Computed values

compound; space group; method; result
monoclinic V4RuRh2Pt; Pm; DFT (r2SCAN); enthalpy of formation -0.44 eV per atom
Ga2Al3Ge3Te4; P-3m1; r²SCAN+rVV10; enthalpy of formation -0.28 eV per atom
hexagonal ZnAl2Rh2O7; P6_3mc; DFT (r2SCAN); "ρ_calc 5.99 g/cm³; energy relative to the most stable decomposition products 31 meV/atom; E_coh per atom 5.32 eV per atom"
19 nm P-doped Si (4×10²⁰ cm⁻³) on B-doped Si (1×10¹⁸ cm⁻³) after annealing at 1250 °C for 0.02 s with 0.4 times the interstitial concentration; -; PBEsol; "sheet resistance Rs 228 Ω/sq; active surface doping concentration 34.5 10¹⁹ cm⁻³"